HSE gives TaMn3O8 in P1 a formation energy of -2.03 eV per atom.

r²SCAN predicts that Co4Si7P in P-43m has a formation energy of -0.39 eV per atom.

r²SCAN predicts that Sc2LuNdO6 in Pmn2_1 has a formation energy of -3.79 eV per atom.

r²SCAN+rVV10 predicts that PdO2 in Pnma has a formation energy of -0.49 eV per atom.

r²SCAN gives BaAg8 in Cmmm a formation energy of 0.01 eV per atom.

GGA-PBEsol predicts that Zr2C in P4_2/mnm has a formation energy of -0.63 eV per atom.

r²SCAN+U predicts that NiCsO2 in I-42d has a formation energy of -1.16 eV per atom.

r²SCAN gives BiLa4O4I in C2/m a formation energy of -3.08 eV per atom.

r²SCAN predicts that MoZnN2 in P6_3mc has a formation energy of -0.42 eV per atom.

r²SCAN predicts that Ti5InN4 in P6_3/mmc has a formation energy of -1.65 eV per atom.

r²SCAN+rVV10 predicts that GaNi3Te2 in P6_3/mmc has a formation energy of -0.22 eV per atom.

r²SCAN+U predicts that Cu2Y4O7 in C2/m has a formation energy of -3.10 eV per atom.